ordered Mn₂HgSe₀.₅Te₂.₅ (Cm, #8), using the Cd₄Hg₂SeTe₅ cell parameters
functional: DFT (PBEsol)
average DOS within approximately ±0.4 eV of the Fermi level: 0.240 states/eV per atom
spin polarization near the Fermi level: -51.70 %
maximum site-projected spin moment: 4.368 Bohr magnetons

NbO (niobium monoxide) (I4̄m2, #119)
functional: hybrid DFT (HSE06)
average DOS within approximately ±0.4 eV of the Fermi level: 0.522 states/eV per atom

Ni₃W (P2₁/m, #11)
functional: DFT (PBEsol)
average DOS within approximately ±0.4 eV of the Fermi level: 0.686 states/eV per atom

Ti₃Y₅N₈ (I4/mmm, #139), C2/m ordering, 58% unlike pairs
functional: DFT (LDA)
average DOS within approximately ±0.4 eV of the Fermi level: 0.284 states/eV per atom

Ni₅PdCo₃Fe₃ (Pmm2, #25), pressure: 8 GPa
functional: DFT (r2SCAN)
average DOS within approximately ±0.4 eV of the Fermi level: 0.584 states/eV per atom
spin polarization near the Fermi level: -54.96 %
maximum site-projected spin moment: 3.065 Bohr magnetons

ZrTaSn2Se8 (P2/m)
functional: MS-B86bl
average DOS within approximately ±0.4 eV of the Fermi level: 0.241 states/eV per atom

ordered WRu₃Si₀.₅Ge₁.₅ (I4mm, #107)
functional: DFT (r2SCAN)
average DOS within approximately ±0.4 eV of the Fermi level: 0.442 states/eV per atom

WO₂ (tungsten dioxide) (I4₁/a, #88)
functional: optPBE-vdW
average DOS within approximately ±0.4 eV of the Fermi level: 0.229 states/eV per atom

In5Zn (Pmma), on the lattice of Mg5Zn
functional: optPBE-vdW
average DOS within approximately ±0.4 eV of the Fermi level: 0.453 states/eV per atom

AgInO (Cmme, #67), pressure: 2.5 GPa
functional: DFT (r2SCAN)
average DOS within approximately ±0.4 eV of the Fermi level: 0.125 states/eV per atom

Pd₁₂WMg₃ (P4/mmm, #123)
functional: r2SCAN+rVV10
average DOS within approximately ±0.4 eV of the Fermi level: 0.688 states/eV per atom

Ta6W5Co (Immm)
functional: r2SCAN+rVV10
average DOS within approximately ±0.4 eV of the Fermi level: 0.595 states/eV per atom